According to GGA-PBEsol, the band of the O-H stretch of hydrogen-bonded OH bonded to Hf and Si (one mode per cell) at the reacting site after the step O-H* + (O)2Hf(NEtMe)2* → (O)3Hf(NEtMe)* + HNEtMe (earlier: Hf(NEtMe)4 binds at O-H and loses NEtMe as HNEtMe, then the grafted group loses NEtMe as HNEtMe to another O-H) on SiO2 (amorphous, surface OH: 4.1 nm⁻²) (simulation cell of 1.5 nm²) (remark: not checked against measurements; one small patch, and a learned potential made the glass; the product may have lower forms; rough, from few k-points) has an infrared band strength per cell, summed over the two in-plane axes of 980 km/mol.